Computed values

1. diamond (C), Mg–vacancy pair, ground-state configuration in each charge state: HSE06 charge-state -2 relaxation volume, Fermi level pinned to the valence band edge 6.4 Å³, V_rel (q = -2, E_F = CBM) 4.7 Å³, dE_f/dε_∥ ((001) biaxial strain, tension positive, charge state -2, E_F = E_VBM) -331 meV/%, dE_f/dε for uniaxial stress ∥ [110] (ε > 0 in tension, q = -2, E_F = E_VBM, min. over orientations) -253 meV/%, maximum strain derivative of the defect formation energy over orientations, uniaxial tension along [110], charge state -2, Fermi level at the VBM -75 meV/%